First-principles data

With GAM, we obtain for the Ga_Cr^{×} defect in TaCrGaC (tantalum chromium gallium carbide) (space group P-6m2, #187) (relative to the pure elements, supercell of 32 atoms) (remark: doubtful: it includes the strain energy of another functional's geometry) a defect formation enthalpy ΔHf of 1.90 eV.